DFT results

r2SCAN meta-GGA gives molybdenum replacing ruthenium in RuO2 [No. 136] (1/8 substitution) an average DOS within approximately ±0.4 eV of the Fermi level of 0.619 states/eV per atom. DFT (PBEsol) predicts that neutral interstitial iridium in Y3Sc3IrTe2 [No. 157] (27-atom supercell) has an average DOS within approximately ±0.4 eV of the Fermi level of 0.839 states/eV per atom.